DFT results

| formula | space group | system | functional | remark | substitution energy E$_{sub}$ [eV] |
|---|---|---|---|---|---|
| Y$_{2}$TaNbO$_{8}$ | C2, no. 5 | Zr at the Y position ($\mathrm{Zr_{Y}}$) (site 2 of 2), substituted fraction x = 1/4 | rSCAN | doubtful: it includes the strain energy of another functional's geometry | 1.87 |
| MoWS3Se | P3m1 | Bi substituting for Se (next to 3 Mo), 1 in 6 | PET-OMat-S+D3(BJ) (machine-learned potential) | - | 1.63 |
| niobium monohydride | I4/mmm, no. 139 | Ta at the Nb position ($\mathrm{Ta_{Nb}}$), substituted fraction x = 1/16 | MACE-MPA-0 (machine-learned potential) | doubtful: it relaxed to a cell whose proportions differ from the given one's by over 8% | 0.23 |
| CoPtAl$_{2}$ | P4/mmm, no. 123 | Mn at the Co position ($\mathrm{Mn_{Co}}$), substituted fraction x = 1/8 | GGA-PBEsol | - | 0.59 |
| LaMo6S8 | R-3 | Se substituting for S (4-fold site), 1 in 16 | PET-OMAD-S (machine-learned potential) | - | 0.47 |
| cubic cadmium selenide | F-43m, no. 216 | Te at the Se position ($\mathrm{Te_{Se}}$), substituted fraction x = 1/16 | PBE+D3(BJ) | doubtful: it includes the strain energy of another functional's geometry | 0.49 |
| Mg2Zn2SiGeS8 | C2/m | In substituting for Zn, 1 in 4 | r²SCAN+D3(BJ)-ATM | doubtful: it includes the strain energy of another functional's geometry | -0.22 |
| Y$_{4}$P$_{2}$S$_{3}$ | P-6m2, no. 187 | F at the S position ($\mathrm{F_{S}}$), substituted fraction x = 1/9 | GGA-PBE | doubtful: it includes the strain energy of another functional's geometry | -2.51 |
| Zn$_{3}$InAlO$_{6}$ | R3m, no. 160 | Ga at the Zn position ($\mathrm{Ga_{Zn}}$) (site 1 of 3), substituted fraction x = 1/12 | MACE-MPA-0 (machine-learned potential) | - | -0.57 |
| ordered In$_{0.25}$Ga$_{0.75}$S | P3m1, no. 156 | Si at the Ga position ($\mathrm{Si_{Ga}}$) (site 1 of 3), substituted fraction x = 1/12 | SevenNet-l3i5+D3(BJ) (machine-learned potential) | - | 0.47 |
| C15 HfZn2 | Fd-3m | Zr substituting for Hf, 1 in 8 | PW91 | doubtful: it includes the strain energy of another functional's geometry | -0.24 |
| AgCu$_{2}$Al$_{2}$ | R3m, no. 160 | Ga at the Al position ($\mathrm{Ga_{Al}}$) (next to 3 Ag, 6 Al and 3 Cu), substituted fraction x = 1/14 | vdW-DF-C09 | doubtful: it includes the strain energy of another functional's geometry | 0.17 |
| PtPdGeSi | P21/m | Bi substituting for Ge, 1 in 8 | GGA-PBEsol | - | 1.46 |
| MgCdZn$_{2}$O$_{4}$ | Cm, no. 8 | Fe at the Zn position ($\mathrm{Fe_{Zn}}$) (site 2 of 2), substituted fraction x = 1/8 | GGA-PBEsol | doubtful: it includes the strain energy of another functional's geometry | 1.17 |
| alpha-germanium nitride | - | S at the N position ($\mathrm{S_{N}}$) (site 3 of 4), substituted fraction x = 1/16 | r²SCAN | - | 2.72 |
| magnesium hafnium phosphide (MgHfP2) | R-3m | germanium atom occupying a phosphorus lattice site, 1 out of 14 | PET-OMAD-S (machine-learned potential) | - | 1.85 |